DFT results

r2SCAN+D3(BJ) run on VPt₃S₃Se₅ (space group No. 8) finished: volume = 20.3 Å³/atom